reduced-density amorphous InGaZnO₄ (ρ = 5.53 g cm⁻³), Zn atom (bonded to 4 O; 3.46 Å from the defect) at interstitial H (charge -1; as a hydroxyl; nearest metals Zn at 2.4 Å, Zn at 2.4 Å, Ga at 2.5 Å, In at 2.9 Å and Ga at 2.9 Å) by r²SCAN (remark: such values missed their lab check; a learned potential made the glass; metals trap two of the electrons, and in HSE06 such forms are almost never as stable as charge +1; includes a lasting rearrangement of the glass) => QCC C_Q for Zn-67 17.1 MHz, quadrupole asymmetry parameter η 0.75